Simulation summary

crystal & space group & system & experimental value & theory & remark & result \\
\hline
HfTi$_2$ & C2/m, No. 12 & - & - & PET-OMat-S (machine-learned potential) & - & cell volume per atom 19.1 A^3/atom \\
Na$_3$S$_2$O & P3, No. 143 & - & - & MACE-MPA-0+D3(BJ) (machine-learned potential) & - & cell volume per atom 18.5 A^3/atom \\
In$_3$Sn & Cmmm, No. 65 & - & - & DFT (r2SCAN) & - & cell volume per atom 26.6 A^3/atom \\
W3MoO12 & P4 & N substituting for O (site 6 of 6), 1 in 24 & - & DFT (PBEsol) & - & net μ$_{spin}$ per cell 1 μ_B \\
Mo2SeTe3 & P3m1 & neutral Te vacancy (site 2 of 6), 36-atom cell & - & optB88-vdW & - & net μ$_{spin}$ per cell 1.963 μ_B; maximum spin magnetic moment on a single atom 0.626 μ_B \\
Pb$_4$FeRuTa$_2$O$_{12}$ & I4/mmm, No. 139 & - & - & BLYP & - & net magnetization 0.30 μB per atom \\
LaZnPO & P4/nmm, No. 129 & neutral P-site vacancy, biaxial ε$_∥$ = -2.4%, (001) plane in the ordered lattice's basis, cell size 32 atoms & - & mBJ & - & net μ$_{spin}$ per cell 1 μ_B; maximum spin magnetic moment on a single atom 0.059 μ_B \\
YRu3B2 & P6/mmm & - & - & DFT-LDA & - & N(E) within ~0.4 eV of E$_F$ 0.648 states/eV per atom \\
Mn3Ir & P63/mmc & (0001) surface, 8.0 Å film & - & DFT-LDA & doubtful: it includes the strain energy of another functional's geometry & surface energy 3.55 J/m² \\
HfSnO4 & Cmmm & (100) surface, 13.4 Å film & - & DFT (PBEsol) & - & calculated bandgap 1.57 eV \\
rutile SnO$_2$ & P4$_2$/mnm, No. 136 & (0 0 1)-oriented surface, film 6.4 angstroms in thickness & SnO2 (P42/mnm): electron affinity 4.8 eV & HSE06@PBE & - & electron affinity 5.91 eV \\
MnB & - & (001)-oriented film, around 8 Å in thickness & - & revPBE & - & workfunction 4.46 eV \\
PtAg$_3$ & Pm$\bar{3}$m, No. 221 & - & - & DFT (PBE) & - & N(E) within ~0.2 eV of E$_F$ 0.329 states/eV per atom; average band velocity magnitude at E$_F$ 8.629 10⁵ m/s \\
NaCr2S4 & P2/m & (110) surface, 14.9 Å film & - & DFT (PBE) & - & workfunction 4.94 eV \\
FeNiF$_4$ & Cmmm, No. 65 & neutral H interstitial, calculated in a cell of 24 atoms & - & DFT (PBE) & - & largest displacement of a host atom 0.539 Å \\
Mg$_2$Zn$_3$CdO$_6$ & Cm, No. 8 & - & - & DFT (PBE) & - & cell volume per atom 13.2 A^3/atom \\
FeB-type TiSi & Pnma & (100) surface, 9.8 Å film & - & DFT (r2SCAN) & - & N(E) within ~0.2 eV of E$_F$ 0.493 states/eV per atom \\
GeBi$_2$Te$_4$ & R3m, No. 160 & - & GeBi2Te4 (R-3m): band gap 0.23 eV & PW91 & - & calculated bandgap 0.36 eV \\
HfSiC$_2$ & R3m, No. 160 & (11$\bar{2}$0)-oriented surface, film 4.9 angstroms in thickness & - & PET-MAD-S 1.6 (machine-learned potential) & - & surface energy 1.87 J/m² \\
AgCuAu2Sn2 & Cmcm & - & - & DFT-LDA & - & N(E) within ~0.4 eV of E$_F$ 0.343 states/eV per atom \\
InGaAlP$_3$ & P3m1, No. 156 & (11$\bar{2}$0)-oriented surface, film 5.9 angstroms in thickness & - & DFT (PBEsol) & - & surface energy 0.85 J/m² \\
hcp Ag & P6$_3$/mmc, No. 194 & (10$\bar{1}$0)-oriented surface, film 12.3 angstroms in thickness & Ag (Fm-3m): mean surface energy 1.14 J/m² (crystal-vapor) & SCC-DFTB (tight binding) & - & surface energy 1.11 J/m² \\
ordered Ta$_{0.5}$Nb$_{0.5}$Br$_{2.5}$Cl$_{1.5}$ & P1, No. 1 & - & - & optB86b-vdW & doubtful: it includes the strain energy of another functional's geometry & formation energy -1.31 eV atom⁻¹ \\
Hf3ZrO8 & P1 & - & - & RPBE & doubtful: it includes the strain energy of another functional's geometry & energy relative to the composition-weighted average of HfO$_2$ and ZrO$_2$ in their P21/c forms -0.526 meV/atom \\
TiGeSi & F222, No. 22 & Ga substitutional on Ge, 1 of 12 replaced & - & DFT-LDA & doubtful: it includes the strain energy of another functional's geometry & ΔE$_{sub}$ 0.15 eV \\
Ti$_2$NbCN$_2$ & Immm, No. 71 & P substitutional on N, dopant: P, 25% & - & DFT (PBE) & - & N(E) within ~0.4 eV of E$_F$ 0.328 states/eV per atom \\
Ti$_4$O$_5$ & I4/m, No. 87 & - & a = 6.594 Å (ordered tetragonal superstructure, long annealed at 700 and 400 C) & DFT (r2SCAN) & - & a 6.596 Å; length of lattice vector c 4.143 Å \\
CuO & P42/mmc & under +1% of biaxial strain in the (001) plane & - & DFT (PBEsol) & - & N(E) within ~0.4 eV of E$_F$ 0.580 states/eV per atom \\
GeSb2STe3 & R3m & - & - & DFT-LDA & - & formation energy -0.14 eV atom⁻¹ \\
Na$_2$HgO$_2$ & I4/mmm, No. 139 & neutral antisite Na on the Hg sublattice, calculated in a cell of 25 atoms & - & DFT (PBE) & - & average outward relaxation of the first-neighbor shell around the defect 0.154 Å; largest displacement of a host atom 0.154 Å \\
ZrTa$_2$Ga$_9$ & C2/m, No. 12 & (1 0 0)-oriented surface, film 20.7 angstroms in thickness & - & DFT-LDA & doubtful: it includes the strain energy of another functional's geometry & surface energy 1.57 J/m² \\
AgCu$_2$Sn & Pmn2$_1$, No. 31 & (1 0 0)-oriented surface, film 8.9 angstroms in thickness & - & DFT (PBEsol) & - & mean distance to the closest neighbouring atom 2.645 Å; geometric slab thickness excluding atomic radii 6.923 Å; minimum nearest-neighbour distance 2.581 Å \\